Computed values

| Compound | Space group | Theory | Remark | net magnetization [Bohr magnetons per atom] |
|---|---|---|---|---|
| SrSn$_2$BrF$_5$ | P4mm, #99 | r²SCAN+rVV10 | - | 0.00 |
| sodium trioxovanadate(V) | Ama2, #40 | r2SCAN | - | 0.00 |
| BaAuTeCl | P4/nmm, #129 | r²SCAN+rVV10 | - | 0.00 |
| HfZrB2 | Amm2 | r2SCAN | - | 0.00 |
| Li$_3$H$_2$F | Cmcm, #63 | r2SCAN | - | 0.00 |
| Li$_3$CoF$_6$ | Pna2$_1$, #33 | r²SCAN+U | the magnetic order is undecided | 0.00 |
| KZnSb | P6$_3$/mmc, #194 | r2SCAN | - | 0.00 |
| YPtBi | F-43m | r2SCAN | - | 0.00 |
| tungsten(V) oxytrichloride | Immm, #71 | r2SCAN | - | 0.00 |
| LiBaH3 | Pm-3m | r²SCAN+rVV10 | - | 0.00 |
| Cs2TiGe3O9 | R32 | r²SCAN+rVV10 | - | 0.00 |
| Mg2ZnAsP | P2/m | r2SCAN | - | 0.00 |
| Mg2SiTe4 | Pnma | r2SCAN | - | 0.00 |
| FeSi-type rhodium monosilicide | - | PBEsol | - | 0.00 |
| Ru$_2$HfAl | Fm$\bar{3}$m, #225 | r2SCAN | - | 0.00 |
| La$_2$Au | Cmc2$_1$, #36 | r2SCAN | - | 0.00 |
| Tl$_4$OBr$_2$ | P2$_1$/m, #11 | r2SCAN | - | 0.00 |
| PrCu2Si2 | I4/mmm, tetragonal | r2SCAN | 4f moments left out | 0.00 |
| Na$_3$Pt$_2$H$_9$ | P$\bar{3}$m1, #164 | r2SCAN | - | 0.00 |
| caesium dibromochloride | P4/mmm, #123 | r²SCAN+rVV10 | - | 0.00 |
| ytterbium dibromide | Pbcn, #60 | r²SCAN+rVV10 | - | 0.00 |
| V$_2$O$_3$(SO$_4$)$_2$ | P2$_1$/c, #14 | r2SCAN | - | 0.00 |
| LaTiN$_2$ | P4/nmm, #129 | PBEsol | - | 0.00 |
| ScZrSi$_4$ | Amm2, #38 | r2SCAN | - | 0.00 |
| ThCu$_2$P$_2$ | P$\bar{3}$m1, #164 | r2SCAN | - | 0.00 |
| RbGaH$_4$ | I4$_1$/amd, #141 | r2SCAN | - | 0.00 |
| LiNiP | P4/nmm, #129 | r2SCAN | - | 0.00 |
| SrMg2Ag | Cmcm | r2SCAN | - | 0.00 |
| Sm$_2$B$_3$C$_2$ | Cmmm, #65 | r2SCAN | 4f moments left out | 0.00 |
| Li2CaNH | P3m1 | r2SCAN | - | 0.00 |
| SrCaSe2S2 | C2 | HSE06+D3 | - | 0.00 |
| ZnAsP | Pna2$_1$, #33 | r2SCAN | - | 0.00 |